Computed values

PBEsol gives Co2AlInO8 (P-1, triclinic) (non-spin-polarized) a density of electronic states g(E) within roughly 0.4 eV on either side of the Fermi level of 0.830 states/eV per atom and an energy relative to the ferromagnetically initialized state of 135.1 meV per Co atom.